First-principles data

1. MgS/Hg0.25Mg0.75S on ZnSe(001): HSE06 + spin-orbit coupling conduction band discontinuity ΔEc (positive if higher in Hg0.25Mg0.75S) -1.02 eV, valence band discontinuity ΔEv (positive if higher in MgS) -0.642 eV, computed energy gap of MgS 4.54 eV, computed energy gap of Hg0.25Mg0.75S 2.88 eV
2. P63/mmc NiSb(10-11) on F-43m ZnSe(100): r2SCAN+rVV10 with HSE06 band edges (remark: this method failed a lab check: a barrier's change between two metals on one substrate) Schottky barrier height for electrons 1.25 eV, Schottky barrier height for holes 1.09 eV